[Boltzmann equation in the hybrid HSE06] Sn2GeRuS4 [P1], temperature: 300: mean lattice thermal conductivity in HSE06 at 300 K = 10.0 W/(m K), lattice thermal conductivity in its worst direction at 300 K by the Boltzmann equation in HSE06 = 8.69 W/(m K), ratio of the best direction's lattice thermal conductivity to the worst's at 300 K by the Boltzmann equation in HSE06 = 1.27, mean width of the phonons, as a share of their frequency, at 300 K by the Boltzmann equation in HSE06 = 0.70 %, share of the lattice thermal conductivity that is tunnelling between modes at 300 K by the Boltzmann equation in HSE06 = 0.00 %
[Boltzmann equation in the hybrid HSE06] B₂BeS₄ [I4̄, tetragonal], temperature: 300: mean lattice thermal conductivity in HSE06 at 300 K = 63.2 W/(m K), lattice thermal conductivity in its worst direction at 300 K by the Boltzmann equation in HSE06 = 56.17 W/(m K), ratio of the best direction's lattice thermal conductivity to the worst's at 300 K by the Boltzmann equation in HSE06 = 1.37, mean width of the phonons, as a share of their frequency, at 300 K by the Boltzmann equation in HSE06 = 0.34 %, share of the lattice thermal conductivity that is tunnelling between modes at 300 K by the Boltzmann equation in HSE06 = 0.18 %
[Boltzmann equation in the hybrid HSE06] Ga₂MgN₄Si [Pmn2₁, orthorhombic], temperature: 300: mean lattice thermal conductivity in HSE06 at 300 K = 77.0 W/(m K), lattice thermal conductivity in its worst direction at 300 K by the Boltzmann equation in HSE06 = 71.79 W/(m K), ratio of the best direction's lattice thermal conductivity to the worst's at 300 K by the Boltzmann equation in HSE06 = 1.15, mean width of the phonons, as a share of their frequency, at 300 K by the Boltzmann equation in HSE06 = 0.42 %, share of the lattice thermal conductivity that is tunnelling between modes at 300 K by the Boltzmann equation in HSE06 = 0.25 %
[Boltzmann equation in the hybrid HSE06] Be₅N₆Si₂ [Pmm2, orthorhombic], temperature: 300: mean lattice thermal conductivity in HSE06 at 300 K = 94.8 W/(m K), lattice thermal conductivity in its worst direction at 300 K by the Boltzmann equation in HSE06 = 68.79 W/(m K), ratio of the best direction's lattice thermal conductivity to the worst's at 300 K by the Boltzmann equation in HSE06 = 1.90, mean width of the phonons, as a share of their frequency, at 300 K by the Boltzmann equation in HSE06 = 0.41 %, share of the lattice thermal conductivity that is tunnelling between modes at 300 K by the Boltzmann equation in HSE06 = 0.39 %
[Boltzmann equation in the hybrid HSE06] AgAuCs₄Ni₂O₈ [Cm, monoclinic], temperature: 300 (remark: without scattering by spins): mean lattice thermal conductivity in HSE06 at 300 K = 1.88 W/(m K), lattice thermal conductivity in its worst direction at 300 K by the Boltzmann equation in HSE06 = 0.54 W/(m K), ratio of the best direction's lattice thermal conductivity to the worst's at 300 K by the Boltzmann equation in HSE06 = 7.95
[Boltzmann equation in the hybrid HSE06] CuPd3O4 [Cmmm], temperature: 300 (remark: without scattering by spins): mean lattice thermal conductivity in HSE06 at 300 K = 86.1 W/(m K), lattice thermal conductivity in its worst direction at 300 K by the Boltzmann equation in HSE06 = 77.33 W/(m K), ratio of the best direction's lattice thermal conductivity to the worst's at 300 K by the Boltzmann equation in HSE06 = 1.29
[Boltzmann equation in the hybrid HSE06] As₄CuGaGeSi [I4̄, tetragonal], temperature: 300: mean lattice thermal conductivity in HSE06 at 300 K = 23.4 W/(m K), lattice thermal conductivity in its worst direction at 300 K by the Boltzmann equation in HSE06 = 21.86 W/(m K), ratio of the best direction's lattice thermal conductivity to the worst's at 300 K by the Boltzmann equation in HSE06 = 1.11, mean width of the phonons, as a share of their frequency, at 300 K by the Boltzmann equation in HSE06 = 0.54 %, share of the lattice thermal conductivity that is tunnelling between modes at 300 K by the Boltzmann equation in HSE06 = 0.35 %
[Boltzmann equation in the hybrid HSE06] potassium cobalt vanadium oxide (K₂CoV₂O₇) [P4̄2₁m, tetragonal], temperature: 300 (remark: without scattering by spins): mean lattice thermal conductivity in HSE06 at 300 K = 1.03 W/(m K), lattice thermal conductivity in its worst direction at 300 K by the Boltzmann equation in HSE06 = 0.60 W/(m K), ratio of the best direction's lattice thermal conductivity to the worst's at 300 K by the Boltzmann equation in HSE06 = 2.09
[Boltzmann equation in the hybrid HSE06] As₄CuGaSi₂ [I4̄, tetragonal], temperature: 300: mean lattice thermal conductivity in HSE06 at 300 K = 25.4 W/(m K), lattice thermal conductivity in its worst direction at 300 K by the Boltzmann equation in HSE06 = 24.09 W/(m K), ratio of the best direction's lattice thermal conductivity to the worst's at 300 K by the Boltzmann equation in HSE06 = 1.08, mean width of the phonons, as a share of their frequency, at 300 K by the Boltzmann equation in HSE06 = 0.47 %, share of the lattice thermal conductivity that is tunnelling between modes at 300 K by the Boltzmann equation in HSE06 = 0.31 %
[Boltzmann equation in the hybrid HSE06] magnesium tin oxide (Mg₂SnO₄) [Pbam, orthorhombic], temperature: 300: mean lattice thermal conductivity in HSE06 at 300 K = 9.61 W/(m K), lattice thermal conductivity in its worst direction at 300 K by the Boltzmann equation in HSE06 = 8.28 W/(m K), ratio of the best direction's lattice thermal conductivity to the worst's at 300 K by the Boltzmann equation in HSE06 = 1.46, mean width of the phonons, as a share of their frequency, in HSE06 at 300 K = 2.1 %, share of the lattice thermal conductivity that is tunnelling between modes at 300 K by the Boltzmann equation in HSE06 = 4.89 %
[Boltzmann equation in the hybrid HSE06] Cs₄CdBi₂ intermetallic [R3̄m, rhombohedral], temperature: 300: mean lattice thermal conductivity in HSE06 at 300 K = 0.38 W/(m K), lattice thermal conductivity in its worst direction at 300 K by the Boltzmann equation in HSE06 = 0.29 W/(m K), ratio of the best direction's lattice thermal conductivity to the worst's at 300 K by the Boltzmann equation in HSE06 = 1.44, mean width of the phonons, as a share of their frequency, at 300 K by the Boltzmann equation in HSE06 = 4.89 %, share of the lattice thermal conductivity that is tunnelling between modes at 300 K by the Boltzmann equation in HSE06 = 13.06 %
[Boltzmann equation in the hybrid HSE06] indium gallium aluminum nitride (InGaAl₂N₄) [P4̄m2, tetragonal], temperature: 300: mean lattice thermal conductivity in HSE06 at 300 K = 97.0 W/(m K), lattice thermal conductivity in its worst direction at 300 K by the Boltzmann equation in HSE06 = 51.91 W/(m K), ratio of the best direction's lattice thermal conductivity to the worst's at 300 K by the Boltzmann equation in HSE06 = 2.31, mean width of the phonons, as a share of their frequency, at 300 K by the Boltzmann equation in HSE06 = 0.30 %, share of the lattice thermal conductivity that is tunnelling between modes at 300 K by the Boltzmann equation in HSE06 = 0.00 %